- In<sub>4</sub>Ga<sub>2</sub>P<sub>3</sub>As<sub>3</sub> (space group Cm): HSEsol calculated minimum vertical band gap 0.929 eV